Calculated properties

Within HISS, Ga2Al2As3Sb (#35) is found to have a mean atomic volume of 24.0 Å^3/atom.
Ag2AlGaS4 (I-4) was studied in OFR2, where its mean atomic volume equals 21.0 Å^3/atom.